First-principles data

Calculations on strontium monoaluminate (space group P2₁/c, No. 14) with DFT-r2SCAN yield a low-frequency dielectric constant of 9.
With PBE0, we obtain for holmium dititanate (space group Fd3̄m, No. 227) a low-frequency dielectric constant of 137.
With DFT-r2SCAN, we obtain for β-Y2Si2O7 (space group C2/m) a low-frequency dielectric constant of 9.
With DFT-HSE06, we obtain for TaLaBa₂O₆ (space group C2/m, No. 12) a low-frequency dielectric constant of 41. Measurements on Ba(La0.5Ta0.5)O3 (alloy) find a static permittivity of 37 (ceramic, microwave frequency).